Q: What does r²SCAN+rVV10 give for Cl on S's site beside Cl on S's site in the same plane in free-standing monolayer 2H-WS2 (remark: a lower bound, as the guest's own compounds aren't counted; not checked against measurements)?
A: The defect formation energy in the neutral charge state, W-rich limit, Cl2 gas as the Cl reservoir is 0.11 eV and the defect formation energy in the neutral charge state, S-rich limit, Cl2 gas as the Cl reservoir is 2.66 eV.

Q: What does r²SCAN+rVV10 give for Se adsorbed on free-standing single-layer 2H-MoS2 (remark: not checked against measurements)?
A: The neutral defect formation energy relative to bulk Se is 1.18 eV.

Task: estimate the r²SCAN+rVV10 result for Sc adsorbed on free-standing single-layer 2H-WSe2 (remark: the same atoms are lower as another defect; not checked against measurements).
Answer: neutral formation energy referenced to hcp Sc 2.57 eV

Q: What does HSE06 give for substitutional Sn on the Mo site in freestanding 2H-MoTe2 monolayer (remark: a lower bound, as the guest's own compounds aren't counted; not checked against measurements)?
A: The neutral defect formation energy under Mo-rich conditions, with μ_Sn referenced to α-Sn is 3.33 eV and the neutral defect formation energy under Te-rich conditions, with μ_Sn referenced to α-Sn is 2.33 eV.

Q: What does r²SCAN+rVV10 give for vanadium on B's site in free-standing monolayer h-BN (remark: depends on the cell's size; a lower bound, as the guest's own compounds aren't counted; not checked against measurements)?
A: The E_f (q = 0, B-rich, μ_V = μ(bcc V)) is 4.48 eV and the E_f (q = 0, N-rich, μ_V = μ(bcc V)) is 1.79 eV.

Q: What does r²SCAN+rVV10 give for interstitial Zr inside the layer in free-standing monolayer 1T-ZrSe2 (remark: depends on the cell's size; the same atoms are lower as another defect; not checked against measurements)?
A: The neutral formation energy referenced to hcp Zr is 0.94 eV, the defect formation energy in the neutral charge state, Zr-rich limit is 0.94 eV and the defect formation energy in the neutral charge state, Se-rich limit is 5.42 eV.

Q: What does r²SCAN+rVV10 give for selenium atom replacing sulfur in a free-standing 1T-PtS2 monolayer (remark: not checked against measurements)?
A: The E_form of the neutral defect relative to elemental solid Se and α-S is 0.06 eV.

Task: estimate the r²SCAN+rVV10 result for P on Sn's site in free-standing monolayer 1T-SnS2 (remark: a lower bound, as the guest's own compounds aren't counted; not checked against measurements).
Answer: formation energy of the neutral defect under Sn-rich conditions, with P from black P 2.23 eV and formation energy of the neutral defect under S-rich conditions, with P from black P 0.85 eV